Computed values

When Na3Li3TePo2 in Imm2, #44 ([001] axis strained uniaxially by +2.25%) is calculated with PBEsol, the volume is 29.2 Å³/atom.
We ran rVV10 on GeSc2Te4 in R-3m (+0.5% biaxial strain in the (0001) plane) and found that its volume is 30.3 Å³/atom.
When Pt3S in Cmcm, #63 is calculated with HSE06 (remark: without LO-TO splitting), the highest zone-center phonon is 397 cm-1.
When delta-NbNi3 (+1.6% equibiaxial strain in (010), other strain components zero) is calculated with r2SCAN, the lowest optical phonon at the zone centre (negative if imaginary) is 132.2 cm⁻¹.
We ran HSE06 on IrGa in P63/mmc and found that its lowest optical phonon at the zone centre (negative if imaginary) is 113.1 cm⁻¹.
We ran r2SCAN on LaTaNbIr2 in I-4m2, #119 and found that its formation energy is -0.66 eV/atom.
We ran Stillinger-Weber (force field) on ordered CdS0.2Te0.8 in R3m, #160 and found that its volume is 32.0 Å³/atom.
When Ti4RuPd in P4/mmm, #123 (under biaxial strain of -1% in the (001) plane) is calculated with r2SCAN (remark: doubtful: the average over energy may be far from the value at the Fermi level itself, and can even change the other way), the density of states within about 0.2 eV of the Fermi level is 0.663 states/eV per atom.
When IrPt in P4/mmm is calculated with r2SCAN, the density of states within about 0.2 eV of the Fermi level is 1.352 states/eV per atom, the Drude plasma energy (mean over directions) is 8.811 eV, the Drude plasma energy (in the basal plane) is 8.601 eV, the Drude plasma energy (along c) is 9.216 eV, the resistivity times mean free path, ρλ (mean over directions) is 3.938 10⁻¹⁶ Ω m² and the resistivity times mean free path, ρλ (in the basal plane) is 4.179 10⁻¹⁶ Ω m².
We ran HISS on Cu3O in P-31m, #162 (external pressure of 6 GPa) (remark: doubtful) and found that its theoretical band gap is 0.71 eV.
We ran PET-MAD-S 1.6 (machine-learned potential) on MgRh2ZnGa2 in P-3m1, #164 and found that its bulk modulus is 124 GPa.
We ran r2SCAN on BeHg4Se5 in I-4, #82 (+2% equibiaxial strain in (001), other strain components zero) and found that its mean distance to the nearest neighbour is 2.491 Å, its shortest distance from Hg to its first shell of neighbours is 2.693 Å and its longest distance from Hg to its first shell of neighbours is 2.748 Å.